Simulation summary

crystal; symmetry; system; method; volume [Å³/atom]
Ti5CrMn6; Immm, No. 71; at 10 gigapascals; vdW-DF-C09; 11.9